Computed values

amorphous InGaZnO4, O vacancy holding one H (charge 0; as H on metal; the missing O was bonded to 1 Ga and 2 Zn; nearest metals Ga at 1.9 Å, Zn at 1.9 Å, Zn at 2.2 Å, Zn at 3.4 Å and Ga at 3.8 Å) by HSE06 on r2SCAN geometries (remark: not checked against measurements; a learned potential made the glass; it may ionize in a larger cell; this form is never the stable one in HSE06) -> standard deviation of the whole ESR pattern from In, Ga and H hyperfine splittings 149.1 mT, standard deviation of the whole ESR pattern from In, Ga and H hyperfine splittings (without the nucleus that adds most) 22.2 mT, participation ratio of the spin (as a share of a cell of about 170 atoms) 0.022
amorphous In-Ga-Zn-O (In:Ga:Zn = 1:3:6), O vacancy holding one H (charge 0; as H on metal; the missing O was bonded to 3 In and 1 Zn; nearest metals Zn at 2.3 Å, In at 2.3 Å, In at 2.3 Å, In at 2.6 Å and In at 3.0 Å) by r2SCAN (remark: not checked against measurements; a learned potential made the glass; it may ionize in a larger cell; this form is never the stable one in HSE06) -> standard deviation of the whole ESR pattern from In, Ga and H hyperfine splittings 465.9 mT, standard deviation of the whole ESR pattern from In, Ga and H hyperfine splittings (without the nucleus that adds most) 47.8 mT, participation ratio of the spin (as a share of a cell of about 150 atoms) 0.079